Computed values

alpha-quartz SiO$_{2}$ in No. 154, C-Mg pair (C$_{\mathrm{O}}$–Mg$_{\mathrm{Si}}$), charge -1, spin 1/2, about C1 symmetry, nucleus: Mg with 3 O at 1.85 to 2.41 Å and 1 C at 2.06 Å, part of the defect, 2.06 Å from the atom with the most spin / DD-PBE0 on HSE06 geometries (remark: the isotropic part lacks core polarization) / isotropic ²⁵Mg hyperfine coupling a: 8.96 MHz / axial ²⁵Mg hyperfine coupling b (A∥ = a + 2b): -0.33 MHz
O-deficient site (V_O) with added F close to the a-HfO$_{2}$/a-InGaZn$_{4}$O$_{7}$ interface, distance from interface 2 into the amorphous InGaZn$_{4}$O$_{7}$: 0.9 Å / HISS (remark: one site in one model; a nearby site is lower; a lower state of another sort isn't counted; a lower structure may be missing; not checked against measurements) / binding energy (positive if bound) relative to a free F atom (Fermi level at the VBM of amorphous InGaZn4O7): 3.90 eV / binding energy (positive if bound) relative to a free F atom (Fermi level at mid-gap of amorphous InGaZn4O7): 5.60 eV
clean RuAl(110) surface, O atom (bonded to C, and to Al and Ru of the surface) of intact adsorbed acetic acid, surface coverage 1.00 nm⁻² / RPBE ΔSCF on r2SCAN+rVV10 geometries (remark: its lab check passed, but had no case like this) / core-level O 1s binding energy (from the Fermi level, calibrated to one measured line): 531.48 eV
Mo(N(CH3)2)2 adsorbed on Mo(321) / r2SCAN+rVV10//rev-vdW-DF2 (remark: the same calculation in rev-vdW-DF2 missed its lab check) / formation energy (against Mo(s), CH4(g), NH3(g) and H2(g)): 1.61 eV
gas-phase dissociative electron attachment e⁻ + PhPO3H2 → Ph + PO(OH)2⁻, parent molecule: phenylphosphonic acid / r2SCAN-D4//ωB97X-D3(BJ) (remark: not checked against measurements) / thermochemical threshold energy at 0 K: 1.86 eV
the reaction SiClCH3* → SiCH3* + Cl* on Ir(111) / RPBE//rev-vdW-DF2 / activation barrier from the adsorbed reactant: 0.17 eV
β-Ga2O3 (C2/m) with Ce on 2.5% of the Ga sites (9.5×10²⁰ cm⁻³), periodic array of neutral dopants, site beside 6 O, at the undoped r2SCAN lattice, no spin-orbit coupling / TASK on r2SCAN geometries (remark: not checked against measurements; one dopant per cell can't show mixed charge states; dopant states pin the Fermi level, so the carrier count is an estimate) / number of free electrons per dopant: 0.26
cubic Nb in No. 229, freestanding 0.57-nm-diameter nanowire oriented along the [111] direction, 4 atoms per unit cell / PBEsol on rescaled r2SCAN geometries / largest atomic magnetic moment: 0.14 μB / lowest atomic magnetic moment (negative if opposed to the largest): 0.08 μB / net sum of the atomic magnetic moments (per 4-atom cell): 0.44 μB